Relaxed structures from a DFT study of a Ga vacancy near the interface of Al2O3 on Ga-terminated GaAs(001)

They can include metastable forms and reference structures, such as a clean host or a free molecule. Learned potentials proposed many of the starting structures, and made any amorphous part.

A periodic cell (Al56As48Ga55H2O95, charge +1), relaxed in r2SCAN:
256
Lattice="11.3358 0 0 0 11.3358 0 -0.0466 0.1965 31.2178" pbc="T T T"
Ga 8.659 8.675 0.179
Ga 8.159 2.727 0.297
O 1.76 4.093 0.252
Ga 2.579 8.804 0.254
Ga 0.125 11.236 0.328
Ga 5.782 5.487 0.356
Ga 5.262 0.452 0.511
Ga 2.859 2.885 0.99
As 9.806 4.277 1.412
As 1.253 7.139 1.495
As 7.047 7.249 1.511
As 4.09 10.037 1.731
As 9.88 10.043 1.753
As 1.322 1.323 1.925
As 6.95 1.44 1.902
As 4.354 4.42 1.981
Ga 8.434 5.718 2.941
Ga 11.2 2.941 3.018
Ga 5.582 8.574 3.033
Ga 2.671 5.815 3.057
Ga 11.269 8.513 3.068
Ga 8.428 11.352 3.218
Ga 2.754 11.326 3.313
Ga 5.677 2.94 3.357
As 9.818 1.537 4.535
As 1.301 4.328 4.474
As 9.817 7.106 4.466
As 4.125 7.193 4.499
As 6.969 9.931 4.549
As 4.171 1.483 4.634
As 7.101 4.41 4.598
As 1.285 9.905 4.603
Ga 11.22 0.069 5.943
Ga 11.227 5.721 5.918
Ga 5.543 5.758 5.933
Ga 8.398 8.506 5.93
Ga 5.586 0.039 5.995
Ga 2.699 2.917 5.957
Ga 8.435 2.925 5.999
Ga 2.726 8.542 5.999
As 9.793 9.971 7.346
As 1.297 1.481 7.379
As 6.998 1.482 7.381
As 4.138 4.313 7.373
As 9.842 4.33 7.399
As 1.276 7.131 7.389
As 6.954 7.144 7.384
As 4.138 9.974 7.389
Ga 2.721 0.055 8.788
Ga 8.411 0.06 8.784
Ga 5.542 2.854 8.798
Ga 11.212 2.883 8.806
Ga 2.703 5.721 8.78
Ga 8.378 5.72 8.785
Ga 5.53 8.556 8.802
Ga 11.183 8.568 8.802
As 9.804 1.461 10.241
As 1.281 4.312 10.193
As 6.99 4.268 10.192
As 4.093 7.15 10.211
As 9.727 7.169 10.242
As 1.279 10.002 10.212
As 6.959 9.996 10.181
As 4.142 1.41 10.253
Ga 5.534 5.682 11.533
Ga 2.679 2.865 11.564
Ga 11.176 5.73 11.589
Ga 2.641 8.559 11.632
Ga 11.234 0.075 11.677
Ga 8.361 2.843 11.668
Ga 8.303 8.63 11.662
Ga 5.626 11.349 11.696
As 4.124 4.263 12.907
As 9.782 4.332 13.015
As 1.208 7.144 13.048
As 6.842 7.113 13.046
As 1.341 1.516 13.082
As 4.155 9.848 13.115
As 9.774 9.992 13.065
As 6.949 1.464 13.157
Ga 2.91 5.859 14.262
Ga 8.258 5.625 14.442
Ga 2.866 0.142 14.471
Ga 5.5 3.007 14.467
Ga 0.001 3.108 14.474
As 4.865 7.8 14.451
Ga 11.059 8.49 14.495
Ga 8.461 11.414 14.557
As 1.288 10.061 15.636
As 9.828 1.696 15.812
As 1.494 4.511 15.935
As 6.62 4.619 15.872
As 9.623 7.034 15.937
As 4.105 1.623 15.986
As 7.099 10.04 16.005
Ga 8.082 3.065 16.881
H 4.078 6.183 16.875
Ga 0.077 0.336 16.995
Ga 4.936 7.48 16.995
Ga 5.9 0.418 17.15
Ga 0.093 6.027 17.312
Ga 8.079 8.318 17.434
Ga 2.432 2.775 17.554
Ga 2.108 9.039 17.622
O 6.958 1.83 17.906
O 0.706 7.793 17.931
O 3.886 8.684 17.978
O 6.404 7.653 18.139
O 1.259 1.306 18.168
O 11.113 10.494 18.447
O 8.713 3.726 18.475
O 4.878 11.169 18.633
O 11.296 5.079 18.909
Al 10.928 8.797 18.864
O 2.971 3.88 18.97
O 9.288 8.137 18.956
O 2.231 10.098 19.246
Al 7.617 2.406 19.482
Al 3.982 9.787 19.482
Al 1.052 11.419 19.57
Al 10.084 3.846 19.65
Al 5.962 7.615 19.915
Al 5.323 0.718 20.054
O 6.44 3.717 20.098
Al 4.465 3.97 20.125
Al 1.427 4.746 20.101
O 9.239 2.243 20.225
O 4.999 5.92 20.17
O 7.018 0.743 20.321
O 0.422 3.161 20.326
O 1.922 6.605 20.252
O 7.453 6.816 20.475
O 6.354 9.335 20.516
O -0.011 8.599 20.6
O 4.427 2.139 20.658
Al 8.913 7.733 20.693
O 4.241 8.292 20.654
Al 7.334 5.092 20.837
O 10.95 11.293 20.825
O 9.128 4.806 20.905
Al 3.53 6.584 20.944
O 1.895 0.917 21.001
O 4.323 10.896 21.063
O 3.11 4.627 21.264
O 8.843 9.378 21.313
Al 7.476 10.556 21.276
Al 9.805 1.161 21.387
Al 0.604 7.054 21.398
Al 3.468 1.073 21.74
Al 0.967 2.254 21.696
O 0.39 5.267 21.659
Al 10.52 9.812 21.67
O 9.952 7.08 22.065
Al 5.122 9.342 22.087
O 8.627 0.324 22.283
Al 10.069 5.214 22.419
O 6.807 5.184 22.538
O 10.828 1.904 22.633
O 3.621 6.672 22.781
O 2.193 2.758 22.863
O 6.51 10.387 22.865
Al 2.97 4.439 23.028
O 1.082 7.673 22.998
O 6.091 7.901 22.95
O 6.711 2.118 23.286
Al 5.422 6.212 23.286
O 4.064 0.801 23.371
O 9.064 3.846 23.369
O 3.714 9.406 23.356
O 10.839 9.71 23.381
Al 7.277 3.793 23.551
O 4.628 4.44 23.577
Al 7.708 0.372 23.805
Al 2.677 7.932 23.762
Al 10.697 7.579 23.861
Al 9.891 2.449 24.046
O 10.708 5.788 24.047
Al 7.159 8.894 24.059
O 1.568 0.676 24.286
Al 5.362 1.588 24.266
Al 3.148 10.872 24.375
Al 0.469 10.659 24.527
Al 1.582 2.573 24.646
O 2.066 4.451 24.579
O 8.295 10.187 24.57
O 8.847 7.801 24.679
O 8.812 1.393 24.889
O 11.204 3.071 25.006
O 5.316 6.318 25.035
O 1.877 9.644 24.972
O 6.466 0.514 25.238
O 6.807 4.208 25.181
O 4.634 2.649 25.442
Al 5.003 4.469 25.363
Al 10.9 4.79 25.446
O 2.392 7.17 25.441
Al 9.539 9.38 25.504
O 11.095 8.17 25.576
O 6.122 8.965 25.586
O 10.679 10.767 25.858
O 4.04 11.382 25.867
Al 2.282 5.463 26.039
Al 1.407 8.445 26.223
Al 5.867 7.341 26.322
O 2.053 2.29 26.397
O 9.406 5.122 26.351
Al 5.687 10.526 26.38
Al 7.829 1.153 26.463
Al 8.975 7.097 26.514
Al 3.727 1.707 26.582
O 3.806 4.871 26.642
Al 7.607 4.568 26.737
O 0.663 5.242 26.763
O 7.348 6.508 26.798
O 7.945 2.787 27.071
O 8.91 8.911 27.092
O 4.644 7.236 27.583
Al 10.568 11.081 27.588
O 6.714 11.479 27.633
O 9.107 0.684 27.826
Al 0.882 2.297 27.797
O 6.083 4.529 27.836
O 2.116 9.015 27.75
O 4.842 9.839 27.836
O 0.728 0.552 28.05
O 10.695 3.164 28.014
O 9.951 6.913 28.009
Al 10.406 5.174 28.137
O 4.373 1.653 28.197
Al 4.543 5.54 28.273
Al 3.769 8.531 28.398
Al 9.035 2.656 28.466
O 11.03 9.69 28.542
O 8.653 4.516 28.791
Al 9.673 8.543 28.784
Al 4.85 11.298 28.788
Al 1.448 10.342 28.941
O 1.893 2.845 29.128
O 3.04 5.402 29.089
Al 7.709 11.445 29.248
Al 6.972 4.859 29.331
O 3.047 11.284 29.302
Al 3.163 1.715 29.53
O 0.115 5.349 29.605
O 8.434 9.824 29.722
Al 1.737 4.588 29.796
O 5.693 6.032 29.759
O 8.293 1.839 29.903
O 3.519 8.487 30.074
O 6.021 11.434 30.105
H 10.768 0.93 30.405
O 9.784 7.707 30.488
O 1.19 10.137 30.724
O 6.9 4.21 30.957
O 3.951 1.96 31.062
Ga 10.861 6.246 31.167

A periodic cell (Al56As48Ga55H2O95, charge -1), relaxed in r2SCAN:
256
Lattice="11.3358 0 0 0 11.3358 0 -0.0466 0.1965 31.2178" pbc="T T T"
O 1.77 4.118 0.228
Ga 8.662 8.689 0.175
Ga 8.161 2.747 0.302
Ga 2.577 8.827 0.253
Ga 0.125 11.263 0.323
Ga 5.783 5.511 0.358
Ga 5.261 0.481 0.505
Ga 2.863 2.913 0.98
As 9.803 4.305 1.407
As 1.247 7.168 1.49
As 7.044 7.28 1.503
As 4.082 10.078 1.72
As 9.875 10.073 1.742
As 1.32 1.358 1.912
As 6.941 1.471 1.9
As 4.349 4.451 1.978
Ga 8.434 5.753 2.949
Ga 11.199 2.976 3.02
Ga 5.578 8.623 3.025
Ga 2.67 5.856 3.064
Ga 11.267 8.549 3.073
Ga 8.423 0.049 3.219
Ga 2.749 0.032 3.316
Ga 5.672 2.977 3.365
As 9.806 1.582 4.521
As 1.29 4.374 4.468
As 9.812 7.148 4.466
As 4.117 7.259 4.478
As 6.96 9.974 4.545
As 4.16 1.528 4.637
As 7.095 4.455 4.595
As 1.276 9.951 4.599
Ga 11.204 0.12 5.945
Ga 5.542 5.839 5.92
Ga 11.225 5.77 5.937
Ga 8.391 8.554 5.943
Ga 5.575 0.085 6.011
Ga 2.692 2.976 5.968
Ga 8.43 2.967 6.007
Ga 2.719 8.595 6.01
As 4.122 4.426 7.334
As 9.78 10.027 7.342
As 1.276 1.536 7.366
As 6.987 1.535 7.381
As 9.829 4.38 7.402
As 1.269 7.191 7.395
As 6.951 7.199 7.392
As 4.13 10.019 7.4
Ga 5.532 2.982 8.743
Ga 2.697 0.116 8.791
Ga 8.383 0.091 8.808
Ga 11.204 2.94 8.821
Ga 2.71 5.809 8.814
Ga 8.38 5.78 8.816
Ga 5.531 8.61 8.84
Ga 11.167 8.63 8.823
As 4.107 1.584 10.131
As 9.786 1.509 10.232
As 6.971 4.335 10.2
As 1.262 4.396 10.189
As 1.278 10.041 10.218
As 6.923 10.068 10.22
As 4.093 7.224 10.258
As 9.709 7.24 10.265
Ga 5.484 0.184 11.598
Ga 2.656 2.939 11.556
Ga 5.524 5.734 11.599
Ga 11.203 5.835 11.625
Ga 11.208 0.106 11.671
Ga 8.354 2.9 11.676
Ga 8.211 8.629 11.736
Ga 2.721 8.727 11.727
As 4.084 4.3 12.934
As 9.797 4.382 13.004
As 6.933 1.498 13.108
As 1.29 1.584 13.055
As 1.298 7.18 13.085
As 9.766 9.99 13.055
As 4.274 10.063 13.057
As 6.796 7.106 13.175
Ga 2.888 0.205 14.328
Ga 5.497 3.023 14.449
Ga 8.268 5.623 14.439
Ga 2.999 5.903 14.436
Ga 11.298 3.116 14.467
Ga 11.092 8.497 14.486
Ga 8.406 11.387 14.524
As 4.791 7.665 14.787
As 1.351 10.073 15.588
As 9.819 1.641 15.79
As 1.469 4.468 15.948
As 6.653 4.584 15.885
As 9.63 7.034 15.936
As 7.02 9.961 15.922
As 4.086 1.627 15.962
Ga 8.081 2.991 16.867
Ga 0.108 0.298 16.959
Ga 5.869 0.365 17.074
Ga 4.91 7.038 17.145
Ga 0.078 5.986 17.304
Ga 8.032 8.287 17.418
Ga 2.426 2.752 17.534
Ga 2.149 8.96 17.544
H 4.247 5.78 17.773
O 6.933 1.761 17.916
O 0.721 7.753 17.912
O 3.868 8.506 17.988
O 1.261 1.278 18.167
O 6.43 7.582 18.199
O 11.12 10.47 18.433
O 8.712 3.655 18.476
O 4.9 11.047 18.585
Al 10.947 8.768 18.827
O 11.288 5.049 18.93
O 2.947 3.815 19.009
O 9.302 8.127 18.95
O 2.244 10.054 19.206
Al 3.976 9.671 19.406
Al 7.624 2.36 19.471
Al 1.073 11.377 19.532
Al 10.077 3.807 19.653
Al 6.018 7.579 19.946
Al 5.357 0.624 19.975
O 6.448 3.66 20.112
Al 4.478 3.893 20.13
Al 1.441 4.691 20.082
O 9.236 2.206 20.246
O 7.038 0.679 20.319
O 0.415 3.118 20.345
O 5.102 5.861 20.318
O 1.956 6.553 20.256
O 7.503 6.791 20.526
O 4.457 2.049 20.601
O 0.014 8.559 20.58
O 6.397 9.286 20.555
Al 8.955 7.718 20.676
O 4.271 8.238 20.653
Al 7.306 5.068 20.843
O 10.975 11.264 20.823
O 9.121 4.763 20.916
Al 3.567 6.528 20.945
O 1.917 0.871 21.006
O 4.356 10.821 21.027
O 3.139 4.579 21.269
O 8.878 9.354 21.329
Al 7.504 10.521 21.286
Al 9.823 1.121 21.389
Al 0.632 7.016 21.381
Al 3.52 0.969 21.672
Al 0.986 2.206 21.7
O 0.411 5.235 21.667
Al 10.562 9.775 21.651
O 9.981 7.057 22.063
Al 5.135 9.309 22.057
O 8.638 0.303 22.296
Al 10.081 5.189 22.405
O 10.844 1.851 22.649
O 6.827 5.154 22.565
O 3.614 6.635 22.791
O 2.156 2.77 22.886
O 6.518 10.363 22.877
Al 2.959 4.431 23.029
O 1.094 7.652 22.99
O 6.087 7.876 22.961
O 4.066 0.779 23.337
O 6.721 2.099 23.287
Al 5.428 6.179 23.269
O 3.717 9.385 23.343
O 9.084 3.818 23.385
O 10.852 9.69 23.374
Al 7.301 3.768 23.56
O 4.622 4.413 23.576
Al 7.709 0.355 23.804
Al 10.709 7.557 23.841
Al 2.686 7.907 23.751
Al 9.905 2.416 24.045
O 10.712 5.769 24.046
Al 7.152 8.888 24.047
Al 5.357 1.573 24.242
O 1.579 0.662 24.29
Al 3.151 10.856 24.352
Al 0.476 10.648 24.515
Al 1.58 2.568 24.641
O 2.063 4.452 24.594
O 8.294 10.174 24.579
O 8.853 7.785 24.676
O 8.812 1.378 24.896
O 11.203 3.048 25.023
O 5.32 6.294 25.026
O 1.881 9.632 24.963
O 6.461 0.505 25.234
O 6.808 4.182 25.188
O 4.628 2.627 25.426
Al 5.002 4.449 25.351
Al 10.902 4.772 25.441
O 2.399 7.161 25.446
Al 9.548 9.364 25.489
O 11.101 8.155 25.567
O 6.119 8.954 25.584
O 10.686 10.755 25.849
O 4.037 11.366 25.85
Al 2.285 5.455 26.048
Al 1.411 8.439 26.212
O 9.408 5.111 26.349
Al 5.866 7.327 26.304
O 2.053 2.28 26.393
Al 5.686 10.517 26.371
Al 7.826 1.145 26.459
Al 8.977 7.089 26.5
Al 3.723 1.688 26.565
O 3.814 4.856 26.639
Al 7.607 4.559 26.738
O 0.66 5.23 26.767
O 7.348 6.5 26.792
O 7.941 2.777 27.075
O 8.916 8.907 27.082
O 4.646 7.236 27.571
Al 10.565 11.074 27.577
O 6.712 11.473 27.628
O 2.115 9.016 27.741
O 9.106 0.678 27.823
Al 0.879 2.295 27.786
O 6.083 4.525 27.839
O 4.839 9.839 27.832
O 0.722 0.551 28.041
O 10.691 3.159 28.015
O 9.947 6.91 28.001
Al 10.405 5.173 28.127
O 4.375 1.651 28.179
Al 4.543 5.541 28.263
Al 3.766 8.529 28.39
Al 9.032 2.654 28.467
O 11.031 9.687 28.534
O 8.647 4.517 28.783
Al 9.67 8.542 28.775
Al 4.85 11.299 28.783
Al 1.446 10.345 28.934
O 1.895 2.856 29.109
O 3.021 5.43 29.052
Al 7.708 11.449 29.244
Al 6.969 4.868 29.331
O 3.045 11.294 29.29
Al 3.164 1.726 29.514
O 0.108 5.356 29.595
O 8.431 9.829 29.71
Al 1.732 4.602 29.774
O 5.682 6.037 29.752
O 8.29 1.843 29.901
O 3.511 8.504 30.065
O 6.019 11.444 30.098
H 10.775 0.949 30.387
O 9.78 7.717 30.476
O 1.187 10.157 30.715
O 3.956 1.99 31.039
O 6.901 4.228 30.956
Ga 10.863 6.258 31.164

A periodic cell (Al56As48Ga55H2O95, charge +1), relaxed in r2SCAN:
256
Lattice="11.3358 0 0 0 11.3358 0 -0.0466 0.1965 31.2178" pbc="T T T"
O 1.772 4.117 0.234
Ga 8.657 8.683 0.173
Ga 8.158 2.735 0.292
Ga 2.575 8.815 0.256
Ga 0.119 11.247 0.32
Ga 5.778 5.494 0.351
Ga 5.26 0.47 0.508
Ga 2.858 2.904 0.982
As 9.8 4.292 1.402
As 1.247 7.153 1.489
As 7.041 7.265 1.495
As 4.083 10.064 1.722
As 9.873 10.059 1.744
As 1.316 1.344 1.908
As 6.945 1.458 1.898
As 4.349 4.437 1.979
Ga 8.431 5.739 2.932
Ga 11.196 2.962 3.006
Ga 5.579 8.603 3.014
Ga 2.668 5.838 3.053
Ga 11.266 8.533 3.062
Ga 8.421 0.033 3.211
Ga 2.747 11.354 3.305
Ga 5.673 2.96 3.355
As 9.809 1.562 4.514
As 1.291 4.353 4.462
As 9.812 7.13 4.459
As 4.121 7.235 4.472
As 6.96 9.953 4.541
As 4.161 1.51 4.631
As 7.098 4.439 4.584
As 1.278 9.933 4.591
Ga 11.207 0.099 5.924
Ga 11.226 5.75 5.916
Ga 5.545 5.812 5.902
Ga 8.394 8.533 5.926
Ga 5.574 0.062 5.992
Ga 8.431 2.949 5.981
Ga 2.691 2.954 5.951
Ga 2.724 8.575 5.985
As 4.127 4.395 7.328
As 9.789 10.004 7.333
As 1.277 1.51 7.358
As 6.99 1.516 7.362
As 9.829 4.355 7.385
As 1.281 7.167 7.378
As 6.953 7.174 7.381
As 4.128 9.996 7.391
Ga 5.53 2.941 8.722
Ga 2.692 0.085 8.771
Ga 8.391 0.079 8.771
Ga 11.204 2.918 8.792
Ga 8.38 5.748 8.784
Ga 2.719 5.785 8.785
Ga 5.531 8.583 8.809
Ga 11.185 8.603 8.79
As 4.11 1.535 10.129
As 9.787 1.49 10.223
As 6.964 4.305 10.183
As 1.272 4.366 10.161
As 4.101 7.198 10.249
As 9.739 7.194 10.229
As 1.278 10.009 10.221
As 6.941 10.041 10.182
Ga 2.656 2.91 11.519
Ga 5.497 0.12 11.561
Ga 11.206 0.088 11.648
Ga 8.349 2.885 11.639
Ga 5.534 5.71 11.574
Ga 11.232 5.8 11.592
Ga 8.261 8.606 11.642
Ga 2.714 8.67 11.708
As 4.041 4.309 12.917
As 1.294 1.561 13.037
As 9.813 4.355 12.98
As 9.76 9.953 13.037
As 6.902 1.472 13.078
As 1.309 7.128 13.097
As 6.829 7.14 13.101
As 4.247 10.042 13.064
Ga 2.873 0.198 14.325
Ga 8.395 5.783 14.324
Ga 5.353 2.909 14.358
Ga 11.262 3.043 14.438
Ga 8.34 11.333 14.436
Ga 2.898 5.766 14.541
As 4.64 7.573 14.519
Ga 11.143 8.508 14.454
As 6.899 4.348 15.58
As 1.39 10.052 15.592
As 9.817 1.515 15.753
As 9.708 7.066 15.933
As 4.057 1.615 15.988
As 1.374 4.366 15.985
As 7.16 10.08 16.25
H 6.193 5.156 16.639
Ga 5.365 8.314 16.697
Ga 8.238 2.91 16.904
Ga 0.129 0.245 16.969
Ga 5.851 0.503 17.201
Ga 0.123 5.998 17.325
Ga 8.226 8.241 17.509
Ga 2.387 2.738 17.586
Ga 2.215 9.002 17.571
O 6.966 1.864 17.919
O 0.817 7.751 17.919
O 4.022 8.726 17.961
O 6.493 7.646 18.09
O 1.245 1.257 18.176
O 11.141 10.425 18.434
O 8.74 3.731 18.456
O 4.838 11.247 18.672
O 11.29 5.106 18.946
Al 11.047 8.733 18.888
O 2.962 3.865 18.979
O 9.415 8.029 18.99
O 2.256 10.053 19.221
Al 7.6 2.417 19.509
Al 4.007 9.809 19.509
Al 1.06 11.368 19.562
Al 10.086 3.862 19.66
Al 5.94 7.611 19.842
Al 5.302 0.738 20.121
O 6.434 3.727 20.095
Al 4.449 3.972 20.135
Al 1.424 4.746 20.117
O 4.988 5.913 20.147
O 9.221 2.268 20.245
O 7.006 0.756 20.328
O 0.418 3.156 20.318
O 1.922 6.595 20.272
O 7.43 6.829 20.453
O 6.321 9.35 20.463
O 0.054 8.605 20.634
O 4.417 2.161 20.715
Al 8.921 7.692 20.701
O 4.234 8.288 20.655
Al 7.316 5.109 20.836
O 10.935 11.284 20.795
O 9.115 4.833 20.898
O 1.888 0.89 20.99
Al 3.534 6.586 20.951
O 4.307 10.902 21.097
O 3.108 4.627 21.273
O 8.84 9.357 21.267
Al 7.471 10.538 21.252
Al 9.799 1.151 21.372
Al 0.615 7.042 21.427
Al 0.96 2.231 21.675
O 0.387 5.25 21.674
Al 10.513 9.806 21.657
Al 3.432 1.102 21.788
O 9.964 7.077 22.07
Al 5.116 9.33 22.09
O 8.631 0.296 22.263
Al 10.065 5.206 22.425
O 6.807 5.186 22.536
O 10.828 1.886 22.62
O 2.219 2.711 22.835
O 3.635 6.671 22.785
O 6.515 10.372 22.843
O 6.098 7.896 22.945
Al 2.984 4.409 23.029
O 1.088 7.65 23.026
O 6.713 2.11 23.277
Al 5.424 6.211 23.29
O 4.07 0.787 23.395
O 9.065 3.832 23.351
O 3.722 9.391 23.37
O 10.84 9.701 23.368
Al 7.277 3.786 23.544
O 4.637 4.428 23.579
Al 7.71 0.355 23.79
Al 2.685 7.918 23.777
Al 10.701 7.568 23.872
Al 9.892 2.435 24.033
O 10.699 5.776 24.051
Al 7.16 8.882 24.059
O 1.569 0.658 24.28
Al 5.374 1.58 24.272
Al 3.156 10.856 24.39
Al 0.471 10.64 24.522
Al 1.582 2.547 24.642
O 2.068 4.419 24.564
O 8.3 10.173 24.553
O 8.85 7.79 24.678
O 8.812 1.379 24.871
O 11.204 3.055 24.992
O 5.322 6.312 25.036
O 1.879 9.63 24.979
O 6.472 0.497 25.227
O 6.819 4.206 25.174
O 4.651 2.639 25.45
Al 5.016 4.46 25.369
Al 10.893 4.772 25.445
O 2.391 7.153 25.449
Al 9.538 9.374 25.503
O 11.096 8.167 25.578
O 6.125 8.959 25.586
O 10.677 10.762 25.849
O 4.043 11.372 25.881
Al 2.279 5.441 26.032
Al 1.408 8.431 26.232
O 9.404 5.115 26.347
Al 5.869 7.337 26.324
O 2.055 2.279 26.39
Al 5.692 10.518 26.389
Al 7.835 1.141 26.454
Al 8.973 7.091 26.513
Al 3.732 1.701 26.585
O 3.805 4.857 26.629
Al 7.611 4.56 26.739
O 0.663 5.223 26.75
O 7.347 6.502 26.8
O 7.943 2.776 27.055
O 8.904 8.906 27.086
O 4.641 7.233 27.575
Al 10.571 11.08 27.58
O 6.726 11.471 27.622
O 9.115 0.689 27.814
Al 0.88 2.295 27.791
O 6.072 4.522 27.819
O 2.118 9.009 27.753
O 4.846 9.832 27.845
O 0.73 0.55 28.041
O 10.69 3.161 28.005
O 9.951 6.91 28.003
Al 10.393 5.168 28.135
O 4.373 1.646 28.199
Al 4.529 5.538 28.261
Al 3.769 8.522 28.403
Al 9.031 2.644 28.454
O 11.03 9.686 28.528
O 8.635 4.51 28.767
Al 9.67 8.542 28.781
Al 4.831 11.288 28.801
Al 1.444 10.339 28.94
O 3.006 5.429 29.043
O 1.893 2.853 29.115
Al 7.701 11.444 29.247
Al 6.954 4.85 29.321
O 3.037 11.287 29.305
Al 3.157 1.721 29.529
O 0.099 5.346 29.598
O 5.668 6.016 29.747
O 8.433 9.828 29.712
Al 1.728 4.6 29.778
O 8.286 1.838 29.893
O 3.523 8.496 30.079
O 6.016 11.435 30.1
H 10.769 0.934 30.384
O 9.781 7.713 30.479
O 1.181 10.139 30.719
O 6.898 4.216 30.949
O 3.953 1.979 31.052
Ga 10.859 6.253 31.163
